First-principles data

We ran r²SCAN+rVV10 on Ba2CeUS6 (space group P21/c) and found that its principal component of the electric field gradient at the barium site is -4.75 ×10²¹ V/m², its Ba quadrupolar asymmetry parameter η_Q is 0.05, its magnitude of the Ba quadrupole coupling constant is 27.1 MHz and its highest pure quadrupole resonance frequency of barium is 13.6 MHz.

We ran r2SCAN on In2NY6 (space group Fm-3m) and found that its volume is 25.5 Å^3/atom.

When CaHfO8P2 (space group C2/m) is calculated with r²SCAN + spin-orbit coupling, the valence-band spin splitting is 0.00 meV, the valence-band linear Rashba/Dresselhaus spin-splitting coefficient is 0.00 eV Å, the conduction band spin-splitting energy is 0.00 meV and the linear spin-splitting coefficient of the conduction band is 0.00 eV Å.

When RuSn2Y2 (space group C2/m) is calculated with r2SCAN, the ω_p is 2.73 eV, the rms electron group velocity at E_F is 3.98 ×10⁵ m/s, the λ × ρ_0 is 29.3 ×10⁻¹⁶ Ω m², the ħω_p,min is 1.65 eV, the maximum plasma frequency is 3.90 eV and the ρλ along the most favorable axis is 15.9 ×10⁻¹⁶ Ω m².

We ran r²SCAN+rVV10 on BaCa2SbP (space group P4mm) and found that its shortest Ca–P bond length is 2.75 Å, its shortest Ba–P bond length is 3.06 Å and its shortest Ca–Sb bond length is 3.25 Å.

We ran r2SCAN on HfO6Sr2Zr (space group Fm-3m) and found that its m_e* is 0.54 m₀.

We ran r²SCAN+rVV10 on the 121Sb Mössbauer parameters of As2Sb3TeY6 (space group C2/m) and found that its site-averaged isomer shift δ_IS (rel. to InSb) is 1.55 mm/s.

We ran r²SCAN+rVV10 on Li3La2PuSe6 (space group C2/m) and found that its formation energy per atom is -1.88 eV/atom.

We ran r²SCAN+rVV10 on Na2Pb2Se6U (space group C2/m) and found that its conduction-band density-of-states effective mass is 32 m₀, its effective conduction band density of states (300 K) is 4.5e+21 per cm³, its energy separation between the two lowest conduction bands is 0.19 eV, its effective hole mass is 0.85 m₀, its valence-band density-of-states effective mass is 2.2 m₀ and its valence-band effective DOS at 300 K is 8e+19 per cm³.

We ran r2SCAN on Li4Na3Sn2 (space group P-3m1) and found that its reflectance dip wavelength is 530 nm and its minimum reflectance of the dip is 25 %.

We ran r2SCAN on CuF6PdZn (space group P-31c) and found that its conduction-band density-of-states effective mass is 5.6 m₀, its effective conduction band density of states (300 K) is 3.4e+20 per cm³, its energy separation to the next conduction band of the same spin is 0.02 eV, its absolute energy difference between the majority- and minority-spin conduction band edges is 0.31 eV, its effective hole mass is 3.0 m₀ and its valence-band density-of-states effective mass is 2.1 m₀.

We ran r²SCAN + spin-orbit coupling on F5InLiRb (space group C2/c) and found that its valence-band spin splitting is 0.00 meV, its valence-band linear Rashba/Dresselhaus spin-splitting coefficient is 0.00 eV Å, its conduction band spin-splitting energy is 0.00 meV and its linear spin-splitting coefficient of the conduction band is 0.00 eV Å.

We ran r2SCAN on Ga6InSr12 (space group Im-3) and found that its magnetic polarization J is 0.059 T and its degree of spin polarisation at the Fermi energy is 47 %.

When La2OsO5 (space group I4/m) is calculated with r2SCAN, the spacing between the uppermost valence band and the next one of like spin is 0.77 eV.

We ran r2SCAN on Mn2O2(CN2) (space group C2/m) and found that its calculated density is 4.09 g/cc.

We ran r2SCAN on F4FrHgRb (space group I4mm) and found that its formation energy per atom is -2.37 eV/atom.